the loss of one H atom from adsorbed C2H5 to the Mo(110) surface, leaving CH3CH* and H* was studied in harmonic transition-state theory on rev-vdW-DF2 (remark: this method missed its lab check on barriers), where its log10 of the forward rate constant in s⁻¹ at 200 °C equals 8.4, its log10 of the forward rate constant in s⁻¹ at 300 °C equals 9.3, its log10 of the forward rate constant in s⁻¹ at 400 °C equals 9.9 and its log10 of the reverse rate constant in s⁻¹ at 300 °C, per site at unit coverages equals 5.1.
Within harmonic transition-state theory on r²SCAN+rVV10//rev-vdW-DF2, the elementary step Ta(CH3)2Cl2* → Ta(CH3)2Cl* + Cl* on the N-terminated (10-11) surface of ε-phase TaN (remark: the same calculation in rev-vdW-DF2 missed its lab check on barriers) is found to have a log10 of the forward rate constant in s⁻¹ at 200 °C of 12.6, a log10 of the forward rate constant in s⁻¹ at 300 °C of 12.8, a log10 of the forward rate constant in s⁻¹ at 400 °C of 13.0 and a log10 of the reverse rate constant in s⁻¹ at 300 °C, per site at unit coverages of 5.2.
the formation of Mo(HBr)(NH)Br2* from Mo(NH2)Br3* on the Mo/N-terminated (001) surface of β-Mo2N was studied in harmonic transition-state theory on rev-vdW-DF2 (remark: this method missed its lab check on barriers), where its log10 of the forward rate constant in s⁻¹ at 200 °C equals -15.0, its log10 of the forward rate constant in s⁻¹ at 300 °C equals -9.9, its log10 of the forward rate constant in s⁻¹ at 400 °C equals -6.4 and its log10(k_rev/s⁻¹) at 300 °C equals 8.4.
Within harmonic transition-state theory on rev-vdW-DF2, scission of surface-bound CCC into surface-bound C2 and a carbon adatom on the Al termination of Al3Ti(110) (remark: this method missed its lab check on barriers; the surface itself rearranges; the barrier may be too low, as DFT didn't follow the whole path) is found to have a log10 of the forward rate constant in s⁻¹ at 200 °C of -11.4, a log10 of the forward rate constant in s⁻¹ at 300 °C of -7.0, a log10 of the forward rate constant in s⁻¹ at 400 °C of -4.0 and a log10 of the reverse rate constant in s⁻¹ at 300 °C, per site at unit coverages of 5.9.
Within harmonic transition-state theory on optB88-vdW//rev-vdW-DF2, the reaction CH3OH(a) → CH2OH(a) + H(a) on δ-Ni2Si(100), Ni termination, b < a < c axis convention (remark: the same calculation in rev-vdW-DF2 missed its lab check on barriers) is found to have a log10 of the forward rate constant in s⁻¹ at 200 °C of 2.3, a log10 of the forward rate constant in s⁻¹ at 300 °C of 4.0, a log10 of the forward rate constant in s⁻¹ at 400 °C of 5.2, a log10 of the reverse rate constant in s⁻¹ at 300 °C, per site at unit coverages of 8.7 and a log10 of the reactive sticking coefficient at 300 °C of -5.0.
the elementary step Co(CH2CCH2)(CO)3* + * → Co(CH2CCH2)(CO)2* + CO* on Co(0001) was studied in harmonic transition-state theory on optB88-vdW//rev-vdW-DF2 (remark: the same calculation in rev-vdW-DF2 missed its lab check on barriers), where its log10 of the forward rate constant in s⁻¹ at 200 °C equals 11.9, its log10 of the forward rate constant in s⁻¹ at 300 °C equals 12.1, its log10 of the forward rate constant in s⁻¹ at 400 °C equals 12.3 and its log10 of the reverse rate constant in s⁻¹ at 300 °C, per site at unit coverages equals 9.1.
Within harmonic transition-state theory on optB88-vdW//rev-vdW-DF2, *CH3CH2CH2CH2 → *CH3CH2CH2CH + *H on RuAl(100) (Al-terminated) (remark: the same calculation in rev-vdW-DF2 missed its lab check on barriers) is found to have a log10 of the forward rate constant in s⁻¹ at 200 °C of -6.3, a log10 of the forward rate constant in s⁻¹ at 300 °C of -3.0, a log10 of the forward rate constant in s⁻¹ at 400 °C of -0.6 and a log10 of the reverse rate constant in s⁻¹ at 300 °C, per site at unit coverages of 2.7.
the decomposition of chemisorbed or physisorbed CH2NH to surface-bound CH2N and H on Al/Ni-terminated NiAl(110) was studied in harmonic transition-state theory on optB88-vdW//rev-vdW-DF2 (remark: the same calculation in rev-vdW-DF2 missed its lab check on barriers), where its log10 of the forward rate constant in s⁻¹ at 200 °C equals 3.5, its log10 of the forward rate constant in s⁻¹ at 300 °C equals 5.3, its log10 of the forward rate constant in s⁻¹ at 400 °C equals 6.5, its log10 of the reverse rate constant in s⁻¹ at 300 °C, per site at unit coverages equals 1.6 and its log10 of the reactive sticking coefficient at 300 °C equals -2.5.
the loss of one O atom from adsorbed RhO2 to the Rh(111) surface, leaving RhO* and O* was studied in harmonic transition-state theory on r²SCAN+rVV10//rev-vdW-DF2 (remark: the same calculation in rev-vdW-DF2 missed its lab check on barriers; the slab's lower magnetic state isn't used), where its log10 of the forward rate constant in s⁻¹ at 200 °C equals 10.7, its log10 of the forward rate constant in s⁻¹ at 300 °C equals 11.1, its log10 of the forward rate constant in s⁻¹ at 400 °C equals 11.4 and its log10 of the reverse rate constant in s⁻¹ at 300 °C, per site at unit coverages equals 12.0.
the loss of one H atom from adsorbed CH2C(CH)OH to the Ru(10-11) surface, leaving CH2C(CH)O* and H* was studied in harmonic transition-state theory on rev-vdW-DF2 (remark: this method missed its lab check on barriers), where its log10 of the forward rate constant in s⁻¹ at 200 °C equals 5.8, its log10 of the forward rate constant in s⁻¹ at 300 °C equals 7.1, its log10 of the forward rate constant in s⁻¹ at 400 °C equals 7.9 and its log10 of the reverse rate constant in s⁻¹ at 300 °C, per site at unit coverages equals 2.9.
Within harmonic transition-state theory on optB88-vdW//rev-vdW-DF2, the reaction SiH3Cl* → SiH3* + Cl* on Si-terminated CoSi2(111) precovered with 16.1 Si per nm² (1.12 nm² cell) (remark: the same calculation in rev-vdW-DF2 missed its lab check on clean surfaces' barriers) is found to have a log10 of the forward rate constant in s⁻¹ at 200 °C of 3.1, a log10 of the forward rate constant in s⁻¹ at 300 °C of 4.7, a log10 of the forward rate constant in s⁻¹ at 400 °C of 5.7, a log10 of the reverse rate constant in s⁻¹ at 300 °C, per site at unit coverages of -3.2 and a log10 of the reactive sticking coefficient at 300 °C of -7.4.
SiF3I* dissociation to SiF3* and I* on C54-phase TiSi2(131) with mixed Si/Ti termination (indexed with a < b < c) was studied in harmonic transition-state theory on RPBE//rev-vdW-DF2, where its log10 of the forward rate constant in s⁻¹ at 200 °C equals 11.0, its log10 of the forward rate constant in s⁻¹ at 300 °C equals 11.3, its log10 of the forward rate constant in s⁻¹ at 400 °C equals 11.6, its log10 of the reverse rate constant in s⁻¹ at 300 °C, per site at unit coverages equals -3.5 and its log10 of the reactive sticking coefficient at 300 °C equals -5.2.
Within harmonic transition-state theory on rev-vdW-DF2, the loss of one F atom from adsorbed AlH3F to the W(110) surface, leaving AlH3* and F* (remark: this method missed its lab check on barriers) is found to have a log10 of the forward rate constant in s⁻¹ at 200 °C of 1.5, a log10 of the forward rate constant in s⁻¹ at 300 °C of 3.5, a log10 of the forward rate constant in s⁻¹ at 400 °C of 4.9 and a log10 of the reverse rate constant in s⁻¹ at 300 °C, per site at unit coverages of 11.2.
Within harmonic transition-state theory on optB88-vdW//rev-vdW-DF2, the loss of one Cl atom from adsorbed AlCl3 to the Ir(111) surface, leaving AlCl2* and Cl* (remark: the same calculation in rev-vdW-DF2 missed its lab check on barriers) is found to have a log10 of the forward rate constant in s⁻¹ at 200 °C of 9.1, a log10 of the forward rate constant in s⁻¹ at 300 °C of 9.8, a log10 of the forward rate constant in s⁻¹ at 400 °C of 10.2, a log10 of the reverse rate constant in s⁻¹ at 300 °C, per site at unit coverages of 9.9 and a log10 of the reactive sticking coefficient at 300 °C of 0.0.
Within harmonic transition-state theory on RPBE//rev-vdW-DF2, the reaction SiI* + H* → HI* + Si* on Si-terminated TiSi(210) (axes b < c < a) (remark: the saddle is only one stage's, and another may be higher; DFT didn't follow the whole path) is found to have a log10 of the forward rate constant in s⁻¹ at 200 °C, per site at unit coverages of -3.7, a log10 of the forward rate constant in s⁻¹ at 300 °C, per site at unit coverages of -0.7, a log10 of the forward rate constant in s⁻¹ at 400 °C, per site at unit coverages of 1.4 and a log10 of the reverse rate constant in s⁻¹ at 300 °C, per site at unit coverages of 5.3.
Within harmonic transition-state theory on rev-vdW-DF2, the reaction Ni(acac)* + H* → Ni* + Hacac* on Ni(111) (Hacac: acetylacetone (enol), acac: acetylacetonate) (remark: this method missed its lab check on barriers; the saddle is only one stage's, and another may be higher; DFT didn't follow the whole path) is found to have a log10 of the forward rate constant in s⁻¹ at 200 °C, per site at unit coverages of -2.5, a log10 of the forward rate constant in s⁻¹ at 300 °C, per site at unit coverages of -0.1, a log10 of the forward rate constant in s⁻¹ at 400 °C, per site at unit coverages of 1.7 and a log10 of the reverse rate constant in s⁻¹ at 300 °C, per site at unit coverages of 8.8.
Within harmonic transition-state theory on rev-vdW-DF2, the decomposition of chemisorbed or physisorbed CH3CH2CH2CH3 to surface-bound CH3CH2CH2CH2 and H on Ni/Si-terminated NiSi(111) (remark: this method missed its lab check on barriers) is found to have a log10 of the forward rate constant in s⁻¹ at 200 °C of 0.0, a log10 of the forward rate constant in s⁻¹ at 300 °C of 2.0, a log10 of the forward rate constant in s⁻¹ at 400 °C of 3.4, a log10 of the reverse rate constant in s⁻¹ at 300 °C, per site at unit coverages of -4.8 and a log10 of the reactive sticking coefficient at 300 °C of -10.0.
Within harmonic transition-state theory on r²SCAN+rVV10//rev-vdW-DF2, the elementary step Al(CH3)2I* + * → Al(CH3)I* + CH3* on Cu(111) (remark: the same calculation in rev-vdW-DF2 missed its lab check on barriers) is found to have a log10 of the forward rate constant in s⁻¹ at 200 °C of 5.8, a log10 of the forward rate constant in s⁻¹ at 300 °C of 6.9, a log10 of the forward rate constant in s⁻¹ at 400 °C of 7.7 and a log10 of the reactive sticking coefficient at 300 °C of 0.0.
the reaction O2* → 2 O* on Ru/Si-terminated CsCl-type RuSi(110) was studied in harmonic transition-state theory on optB88-vdW//rev-vdW-DF2 (remark: the same calculation in rev-vdW-DF2 missed its lab check on barriers; it probably has a faster way to split; no saddle was found on the path), where its log10 of the forward rate constant in s⁻¹ at 200 °C equals 13.0, its log10 of the forward rate constant in s⁻¹ at 300 °C equals 13.1, its log10 of the forward rate constant in s⁻¹ at 400 °C equals 13.1, its log10 of the reverse rate constant in s⁻¹ at 300 °C, per site at unit coverages equals -19.3 and its log10 of the reactive sticking coefficient at 300 °C equals 0.0.
Within harmonic transition-state theory on rev-vdW-DF2, the reaction Al(N(CH3)2)2* + TaI5* → Al(N(CH3)2)2I* + TaI4* on Al-terminated Al3Ta(110) (remark: this method missed its lab check on barriers) is found to have a log10 of the forward rate constant in s⁻¹ at 200 °C, per site at unit coverages of 11.9, a log10 of the forward rate constant in s⁻¹ at 300 °C, per site at unit coverages of 12.0, a log10 of the forward rate constant in s⁻¹ at 400 °C, per site at unit coverages of 12.0 and a log10 of the reverse rate constant in s⁻¹ at 300 °C, per site at unit coverages of -3.2.
Within harmonic transition-state theory on RPBE//rev-vdW-DF2, the decomposition of chemisorbed or physisorbed CH3C(O)CC(CH3)O to surface-bound CH3CCC(CH3)O and O on Al/Rh-terminated RhAl(110) is found to have a log10 of the forward rate constant in s⁻¹ at 200 °C of 2.0, a log10 of the forward rate constant in s⁻¹ at 300 °C of 3.8, a log10 of the forward rate constant in s⁻¹ at 400 °C of 5.1 and a log10 of the reverse rate constant in s⁻¹ at 300 °C, per site at unit coverages of 2.5.
AlBr2Cl_ad → AlBrCl_ad + Br_ad on Al-terminated γ-TiAl (110) was studied in harmonic transition-state theory on optB88-vdW//rev-vdW-DF2 (remark: the same calculation in rev-vdW-DF2 missed its lab check on barriers), where its log10 of the forward rate constant in s⁻¹ at 200 °C equals 11.3, its log10 of the forward rate constant in s⁻¹ at 300 °C equals 11.5, its log10 of the forward rate constant in s⁻¹ at 400 °C equals 11.7, its log10 of the reverse rate constant in s⁻¹ at 300 °C, per site at unit coverages equals 11.7 and its log10 of the reactive sticking coefficient at 300 °C equals 0.0.
HCO(ads) → CO(ads) + H(ads) on Al-terminated θ-phase CuAl2(001) was studied in harmonic transition-state theory on r²SCAN+rVV10//rev-vdW-DF2 (remark: the same calculation in rev-vdW-DF2 missed its lab check on barriers), where its log10 of the forward rate constant in s⁻¹ at 200 °C equals -2.9, its log10 of the forward rate constant in s⁻¹ at 300 °C equals 0.1, its log10 of the forward rate constant in s⁻¹ at 400 °C equals 2.3 and its log10 of the reverse rate constant in s⁻¹ at 300 °C, per site at unit coverages equals 11.8.
Within harmonic transition-state theory on optB88-vdW//rev-vdW-DF2, the reaction SiHN(CH3)2* → N(CH3)2* + SiH* on Si-terminated HfSi(210) (axes b < c < a) (remark: the same calculation in rev-vdW-DF2 missed its lab check on barriers) is found to have a log10 of the forward rate constant in s⁻¹ at 200 °C of 3.4, a log10 of the forward rate constant in s⁻¹ at 300 °C of 5.1, a log10 of the forward rate constant in s⁻¹ at 400 °C of 6.3 and a log10 of the reverse rate constant in s⁻¹ at 300 °C, per site at unit coverages of 8.8.
Within harmonic transition-state theory on rev-vdW-DF2, the reaction ScBr2* + H* → ScBr* + HBr* on Al/Sc-terminated Al3Sc(111) (remark: this method missed its lab check on barriers; no saddle was found on the path) is found to have a log10 of the forward rate constant in s⁻¹ at 200 °C, per site at unit coverages of -16.0, a log10 of the forward rate constant in s⁻¹ at 300 °C, per site at unit coverages of -10.6, a log10 of the forward rate constant in s⁻¹ at 400 °C, per site at unit coverages of -6.7 and a log10 of the reverse rate constant in s⁻¹ at 300 °C, per site at unit coverages of 12.3.
the reaction NbCp2* → Nb(cyclo[CCHCHCHCH])(Cp)* + H* on Si-terminated NbSi2(10-12) was studied in harmonic transition-state theory on r²SCAN+rVV10//rev-vdW-DF2 (remark: the same calculation in rev-vdW-DF2 missed its lab check on barriers), where its log10 of the forward rate constant in s⁻¹ at 200 °C equals 10.0, its log10 of the forward rate constant in s⁻¹ at 300 °C equals 10.6, its log10 of the forward rate constant in s⁻¹ at 400 °C equals 11.1 and its log10 of the reverse rate constant in s⁻¹ at 300 °C, per site at unit coverages equals 3.5.
Within harmonic transition-state theory on RPBE//rev-vdW-DF2, the reaction SiN(C(CH3)(NCH3))(CH3)* → Me-amd* + Si* on Si-terminated NiSi2(111) (Me-amd: N,N'-dimethylacetamidinate) is found to have a log10 of the forward rate constant in s⁻¹ at 200 °C of 6.9, a log10 of the forward rate constant in s⁻¹ at 300 °C of 8.1, a log10 of the forward rate constant in s⁻¹ at 400 °C of 8.9 and a log10 of the reverse rate constant in s⁻¹ at 300 °C, per site at unit coverages of 5.1.
Within harmonic transition-state theory on RPBE//rev-vdW-DF2, the surface reaction Co(CH2CHCH2)(CO)2_ads → Co(CO)2_ads + CH2CHCH2_ads at the Al/Co-terminated (110) surface of CoAl (remark: no saddle was found on the path) is found to have a log10 of the forward rate constant in s⁻¹ at 200 °C of 3.4, a log10 of the forward rate constant in s⁻¹ at 300 °C of 5.3, a log10 of the forward rate constant in s⁻¹ at 400 °C of 6.6 and a log10 of the reverse rate constant in s⁻¹ at 300 °C, per site at unit coverages of 3.8.
Within harmonic transition-state theory on r²SCAN+rVV10//rev-vdW-DF2, the decomposition of chemisorbed or physisorbed Co(CH2CHCH2)(CO)3 to surface-bound Co(CH2CHCH)(CO)3 and H on Co/Si-terminated CoSi(100) (remark: the same calculation in rev-vdW-DF2 missed its lab check on barriers; the energy of spin polarization is rev-vdW-DF2's; the slab's lower magnetic state isn't used) is found to have a log10 of the forward rate constant in s⁻¹ at 200 °C of 8.7, a log10 of the forward rate constant in s⁻¹ at 300 °C of 9.6, a log10 of the forward rate constant in s⁻¹ at 400 °C of 10.3, a log10 of the reverse rate constant in s⁻¹ at 300 °C, per site at unit coverages of 5.8 and a log10 of the reactive sticking coefficient at 300 °C of 0.0.
Within harmonic transition-state theory on r²SCAN+rVV10//rev-vdW-DF2, the reaction SiHOH* → SiOH* + H* on Mo/Si-terminated tetragonal MoSi2(110) (remark: the same calculation in rev-vdW-DF2 missed its lab check on barriers) is found to have a log10 of the forward rate constant in s⁻¹ at 200 °C of 5.6, a log10 of the forward rate constant in s⁻¹ at 300 °C of 7.0, a log10 of the forward rate constant in s⁻¹ at 400 °C of 8.0 and a log10 of the reverse rate constant in s⁻¹ at 300 °C, per site at unit coverages of 7.7.
Within harmonic transition-state theory on r²SCAN+rVV10//rev-vdW-DF2, Hf(N(CH3)2)* → Hf* + N(CH3)2* on Hf/N-terminated HfN(100) (remark: the same calculation in rev-vdW-DF2 missed its lab check on barriers; the program warned about an electronic state) is found to have a log10 of the forward rate constant in s⁻¹ at 200 °C of -0.4, a log10 of the forward rate constant in s⁻¹ at 300 °C of 1.9, a log10 of the forward rate constant in s⁻¹ at 400 °C of 3.5 and a log10 of the reverse rate constant in s⁻¹ at 300 °C, per site at unit coverages of 8.0.
Within harmonic transition-state theory on RPBE//rev-vdW-DF2, the decomposition of chemisorbed or physisorbed CH2CH to surface-bound C2H2 and H on N/Ti-terminated TiN(100) is found to have a log10 of the forward rate constant in s⁻¹ at 200 °C of -6.7, a log10 of the forward rate constant in s⁻¹ at 300 °C of -3.5, a log10 of the forward rate constant in s⁻¹ at 400 °C of -1.3 and a log10 of the reverse rate constant in s⁻¹ at 300 °C, per site at unit coverages of 11.8.